formula  space group  system  functional  remark  result
Al4As7Ga4P  R3  Sn on the Al site (site 2 of 2), 1 out of 8  GGA-PBEsol  doubtful  total magnetization of the cell 0.436 μB; largest atomic spin magnetic moment 0.041 μB
Zn7Al  Fm-3m  neutral Zn vacancy (next to 12 Zn), 32-atom cell  r²SCAN  -  average nearest-neighbor outward relaxation at the defect site -0.050 angstrom; maximum host-atom displacement 0.050 angstrom